We ran r²SCAN on the cesium sodium lead fluoride CsNaPbF₆ (No. 149) and found that its computed minimum vertical gap between the valence and conduction bands is 4.55 eV and its computed band gap including spin-orbit coupling is 4.51 eV.

We ran HSE on Li₂CeNdO₂Te₂ (No. 99) (remark: 4f levels left out) and found that its computed minimum vertical gap between the valence and conduction bands is 2.68 eV.

We ran HSE on Ba3As4O (P21/c) and found that its computed minimum vertical gap between the valence and conduction bands is 1.03 eV and its computed band gap including spin-orbit coupling is 0.96 eV.

We ran HSE on thulium titanate (No. 227) (remark: 4f levels left out) and found that its computed minimum vertical gap between the valence and conduction bands is 4.42 eV.

We ran HSE on Ce3CdAlS7 (P63) and found that its computed minimum vertical gap between the valence and conduction bands is 3.38 eV.

We ran HSE on the calcium platinum iridium oxide Ca₂PtIrO₆ (No. 12) and found that its computed minimum vertical gap between the valence and conduction bands is 1.55 eV.

When Rb2BaCeS4 (Imma) is calculated with HSE, the computed minimum vertical gap between the valence and conduction bands is 1.99 eV, the computed band gap including spin-orbit coupling is 1.87 eV and the computed smallest same-k valence-to-conduction gap with SOC is 1.88 eV.

We ran HSE on Na5P3O10·6H2O (P-1) and found that its computed minimum vertical gap between the valence and conduction bands is 6.45 eV and its computed band gap including spin-orbit coupling is 6.45 eV.

We ran HSE on AlTe (P63/mmc) and found that its computed minimum vertical gap between the valence and conduction bands is 2.46 eV, its computed band gap including spin-orbit coupling is 1.38 eV and its computed smallest same-k valence-to-conduction gap with SOC is 2.38 eV.

We ran HSE on the cobalt fluoride Co₂F₅ (No. 2) and found that its computed minimum vertical gap between the valence and conduction bands is 3.01 eV.

When the rubidium thallium titanium bromide RbTl₂TiBr₆ (No. 2) is calculated with HSE, the computed minimum vertical gap between the valence and conduction bands is 2.61 eV and the computed band gap including spin-orbit coupling is 2.36 eV.

When the strontium gallium tantalum oxide SrGaTaO₅ (No. 15) is calculated with HSE, the computed minimum vertical gap between the valence and conduction bands is 5.32 eV, the computed band gap including spin-orbit coupling is 5.22 eV and the computed smallest same-k valence-to-conduction gap with SOC is 5.29 eV.

When K2ZrSi2O7 (P21/c) is calculated with HSE, the computed minimum vertical gap between the valence and conduction bands is 6.46 eV and the computed band gap including spin-orbit coupling is 6.45 eV.

When the thallium lead bismuth sulfide TlPbBiS₃ (No. 11) is calculated with HSE, the computed minimum vertical gap between the valence and conduction bands is 1.00 eV, the computed band gap including spin-orbit coupling is 0.49 eV and the computed smallest same-k valence-to-conduction gap with SOC is 0.49 eV.

When CsPm(SO₄)₂ (No. 147) is calculated with HSE (remark: 4f levels left out), the computed minimum vertical gap between the valence and conduction bands is 7.29 eV.

When ordered TaIrSn₀.₅Si₀.₅ (No. 6) is calculated with r²SCAN, the computed minimum vertical gap between the valence and conduction bands is 1.26 eV and the computed band gap including spin-orbit coupling is 1.01 eV.